Calculations on Li substituting for Cu in SrCu2O3 (Cmmm) (1 in 12) with PBEsol yield a ΔE$_{sub}$ of -2.09 eV. Calculations on substitutional Pd on the Rh site in SrRhAuGa$_2$ (Cmme) (substitution level 1/6) with N12 (remark: doubtful: it includes the strain energy of another functional's geometry) yield a ΔE$_{sub}$ of -0.04 eV. With PBEsol, we obtain for substitutional Se on the As site (8-fold site) in KCd$_4$As$_3$ (R$\bar{3}$m) (substitution level 1/12) a ΔE$_{sub}$ of -0.34 eV. With PET-OMAD-S (machine-learned potential), we obtain for substitutional Ag on the Pt site (next to 4 Al and 8 Pt) in ScPt$_6$Al (P4/mmm) (substitution level 1/24) a ΔE$_{sub}$ of 0.75 eV. Calculations on substitutional P on the Ge site in LaYGeSe (R3m) (substitution level 1/7) with PBEsol yield a ΔE$_{sub}$ of -1.85 eV. Calculations on substitutional Ga on the Zn site in ZnAl$_3$ (C2/m) (substitution level 1/9) with MACE-MPA-0 (machine-learned potential) yield a ΔE$_{sub}$ of 0.00 eV. Calculations on Sr substituting for Y in YRu2CP (C2/c) (1 in 6) with PBEsol yield a ΔE$_{sub}$ of 1.55 eV. Calculations on substitutional B on the C site in PbCO$_2$Cl (C2/m) (substitution level 1/8) with r²SCAN+rVV10 (remark: doubtful: it includes the strain energy of another functional's geometry) yield a ΔE$_{sub}$ of -0.70 eV.